DFT results

When H-passivated 4H-SiC(0001), one H per surface Si, after H→Cl exchange of 6.1 atoms per nm² (0.98 nm² cell) is calculated with rev-vdW-DF2//r2SCAN+rVV10 (remark: on the hexagonally stacked one of this polytype's two terraces; r2SCAN+rVV10 missed its lab check on level shifts), the surface-modification-induced change in vacuum level relative to the electrostatic potential at the slab center is 0.60 eV.
We ran RPBE//r2SCAN+rVV10 on initially clean Si(100)-p(2×2) with buckled dimers after adsorption of 8.5 I atoms per nm² (1.18 nm² cell) (remark: a rebuilt layer, which a real surface needn't reach; r2SCAN+rVV10 missed its lab check on level shifts) and found that its surface-modification-induced change in vacuum level relative to the electrostatic potential at the slab center is 0.39 eV.
When initially clean α-Al₂O₃(11̄02) after 1:2 replacement of oxygen by fluorine (0.8 O nm⁻² replaced) (1.22 nm² cell) is calculated with RPBE//r2SCAN+rVV10, the surface-modification-induced change in vacuum level relative to the electrostatic potential at the slab center is 0.54 eV.
We ran RPBE//r2SCAN+rVV10 on the surface obtained from bare rutile GeO₂(110) by removing 2.8 O per nm² and incorporating 2 Cl for every O lost (1.07 nm² cell) (remark: sensitive to the slab's thickness) and found that its surface-modification-induced change in vacuum level relative to the electrostatic potential at the slab center is 0.10 eV.
We ran RPBE//r2SCAN+rVV10 on diamond(111), with one H on each top C atom, after adsorbing 2.3 HF per nm² (0.88 nm² cell) (remark: a rebuilt layer, which a real surface needn't reach; r2SCAN+rVV10 missed its lab check on level shifts) and found that its surface-modification-induced change in vacuum level relative to the electrostatic potential at the slab center is 0.89 eV.
We ran rev-vdW-DF2//r2SCAN+rVV10 on GaAs(110) (initially clean) + 6.7 HCl(ads) per nm² (1.35 nm² cell) (remark: a rebuilt layer, which a real surface needn't reach; r2SCAN+rVV10 missed its lab check on level shifts) and found that its surface-modification-induced change in vacuum level relative to the electrostatic potential at the slab center is -0.34 eV.
We ran rev-vdW-DF2//r2SCAN+rVV10 on GaN(101̄0) passivated by one OH on each outermost Ga and one H on each outermost N, after replacing 2.0 OH per nm² by Br (0.99 nm² cell) and found that its surface-modification-induced change in vacuum level relative to the electrostatic potential at the slab center is 0.45 eV.
When (101̄0)-oriented β-phase Si₃N₄, starting from a bare surface, with 4.5 adsorbed Cl per square nanometer (1.32 nm² cell) is calculated with rev-vdW-DF2//r2SCAN+rVV10 (remark: a rebuilt layer, which a real surface needn't reach), the surface-modification-induced change in vacuum level relative to the electrostatic potential at the slab center is 0.14 eV.
When the initially bare bixbyite In₂O₃(111) surface at an adsorbed HCl coverage of 6.8 nm⁻² (1.78 nm² cell) is calculated with RPBE//r2SCAN+rVV10 (remark: a rebuilt layer, which a real surface needn't reach), the surface-modification-induced change in vacuum level relative to the electrostatic potential at the slab center is 1.64 eV.
When fluorinated anatase-phase TiO₂(001) with 4.7 nm⁻² of terminal F, after replacing 1.6 nm⁻² O by 2 F each (1.28 nm² cell) is calculated with RPBE//r2SCAN+rVV10 (remark: a rebuilt layer, which a real surface needn't reach), the surface-modification-induced change in vacuum level relative to the electrostatic potential at the slab center is 0.08 eV.
When Ge(111), with one H on each top Ge atom, after replacing 7.2 H per nm² by F (1.25 nm² cell) is calculated with r2SCAN+rVV10 (remark: this method missed its lab check on level shifts), the surface-modification-induced change in vacuum level relative to the electrostatic potential at the slab center is 2.83 eV.